Compound & Case & Theory & Remark & Result \\
\hline
free-standing (111) slab of monoclinic (P21/c) Hf0.5Zr0.5O2 with 5 cation layers & Hf and Zr in alternate planes, with 4 × (O replaced by 2 F) on each face per 49 Å² cell & r²SCAN+rVV10 & not checked against measurements & spacing between cation layers 1 and 2 (counted from the surface, mean of both faces) 2.904 Å; spacing between cation layers 2 and 3 (counted from the surface, mean of both faces) 2.824 Å \\
unsupported ultrathin film of alpha-phase Ga2O3 (corundum, R-3c) consisting of 10 cation layers parallel to (10-10) & indexed on a 5.0 × 5.0 × 13.4 Å cell, with 3 HF taken up on each face per 67 Å² cell & r²SCAN+rVV10 & not checked against measurements & spacing between cation layers 1 and 2 (counted from the surface, mean of both faces) 1.433 Å; spacing between cation layers 2 and 3 (counted from the surface, mean of both faces) 1.484 Å; spacing between cation layers 3 and 4 (counted from the surface, mean of both faces) 1.422 Å; spacing between cation layers 4 and 5 (counted from the surface, mean of both faces) 1.449 Å; spacing between cation layers 5 and 6 (counted from the surface, mean of both faces) 1.429 Å \\